Computed values

crystal; symmetry; system; theory; remark; result
IrAl; Pm-3m; Li_Ir center; optB86b-vdW on r2SCAN geometries; "not checked against measurements; may not be converged with the cell's size"; solution energy of Li relative to bulk Li and bulk Ir 0.50 eV
Mg interstitial in a-Ta39Al14N47; -; largest-void insertion with ionic relaxation, mean of the per-site values; PBEsol on r2SCAN geometries; "not checked against measurements; a learned potential made the glass"; insertion energy relative to bulk Mg 0.57 eV
iridium oxide; P42/mnm; Ge_i center; r2SCAN meta-GGA; "not checked against measurements; it pushes an atom of Ir off its site"; heat of solution of Ge from bulk germanium 3.26 eV
interstitial Ir solute atom in hydrogenated amorphous silicon carbonitride SiCN:H (21% H); -; charge q = +3, EF − E_VBM = Eg/2, mean of the per-cell minimum-energy sites; DD-PBE0 on r2SCAN geometries; "not checked against measurements; the glass is a bond-switching model; the guest binds to a flaw of the glass in some cells"; solution energy relative to a free Ir atom -3.45 eV